Calculated properties

[r2SCAN meta-GGA] BaZn(BO₃)F (No. 174): 1D u_rms(Ba) at 298 K = 0.095 Å, 1D u_rms(Zn) at 298 K = 0.088 Å, 1D u_rms(B) at 298 K = 0.085 Å, 1D u_rms(O) at 298 K = 0.108 Å, 1D u_rms(F) at 298 K = 0.159 Å
[r2SCAN+rVV10] Er5Sb3 (P63/mcm): 1D u_rms(Er) at 298 K = 0.083 Å, 1D u_rms(Sb) at 298 K = 0.080 Å
[r2SCAN meta-GGA] Ta5AuS (F-43m): 1D u_rms(Ta) at 298 K = 0.062 Å, 1D u_rms(Au) at 298 K = 0.066 Å, 1D u_rms(S) at 298 K = 0.075 Å
[r2SCAN+U] ScGa₂MoO₆ (No. 15): 1D u_rms(Sc) at 298 K = 0.069 Å, 1D u_rms(Ga) at 298 K = 0.066 Å, 1D u_rms(Mo) at 298 K = 0.058 Å, 1D u_rms(O) at 298 K = 0.077 Å